Ir2MnSn4 (R-3m), using the MnIr2Al4 cell parameters
functional: r2SCAN
density of states within about 0.2 eV of the Fermi energy: 0.234 states/eV per atom
G_VRH: 91.57 GPa
VRH Young's modulus: 255.0 GPa
elastic constant C11: 516.4 GPa
elastic constant C12: 327.8 GPa
elastic constant C13: 327.4 GPa